DFT results

| Formula | System | Functional | Remark | QCC C_Q for In-115 [MHz] |
|---|---|---|---|---|
| InGaZnO₄ (amorphous, low density, 5.24 g/cm³) | In atom (bonded to 5 O; 3.32 Å from the defect) at interstitial H (charge -1; as H on metal; nearest metals In at 1.8 Å, Zn at 2.7 Å, Zn at 2.7 Å, Ga at 2.9 Å and Ga at 3.3 Å) | LAK on r2SCAN geometries | such values missed their lab check, which had only other elements; a learned potential made the glass; usually not the lowest form at this charge | -189 |